Simulation summary

When intermetallic WCo$_2$Pt [#119] is calculated with r2SCAN meta-GGA, the shear modulus is 119 GPa and the Young's modulus is 308 GPa.